DFT results

We ran r2SCAN on a slab cut parallel to the (11-20) plane of intermetallic CoPt (~8 Å slab cut parallel to {110} of the cubic parent structure, with Ir occupying the outermost Co sites) and found that its net magnetization is 1.0 μB/atom.

When Sn substituting for Sb in FeSb3 in Im-3 (1 in 24) is calculated with PBE, the unit-cell parameter a is 9.188 Å, the average bond length at the dopant site (2 nearest neighbors) is 2.514 Å and the relative change in volume per atom is 0.300 %.

We ran r2SCAN on the intermetallic PdAg3(11-20) surface in P-6m2, No. 187 (5.6 Å slab) and found that its surface energy σ is 1.2 J/m^2.

We ran PBEsol on the (110) surface of Pt2AgZn in P4/mmm (8.1 Å film) and found that its theoretical E_gap is 0.0 eV.

When a Br substitutional on S (Br(S)) (next to 3 Re) in SnReS4 (tin rhenium sulfide) in P-6m2, No. 187 (1 out of 16) is calculated with PBE+D3(BJ), the unit-cell parameter a is 3.430 Å, the unit-cell edge length c is 11.78 Å, the average bond length at the dopant site (3 nearest neighbors) is 2.739 Å and the relative change in volume per atom is 1.955 %.

We ran optB88-vdW on a Cu substitutional on Ni (Cu(Ni)) in Hf2PtNiGe2 (hafnium platinum nickel germanide) in P-4m2, No. 115 (1 out of 4) and found that its theoretical E_LUMO − E_HOMO is 0.000 eV.

We ran PBE on a two-dimensional crystal of ordered NbWS2Te0.5Se1.5 and found that its density of states N(E) averaged over approximately EF ± 0.4 eV is 0.489 states/eV per atom.

We ran optB88-vdW on a neutral O interstitial (O(i)) in YScAlN3 (yttrium scandium aluminum nitride) in C2/m, No. 12 (pure-element reservoirs, 36-atom supercell) (remark: doubtful: it includes the strain energy of another functional's geometry) and found that its formation enthalpy is -0.3 eV.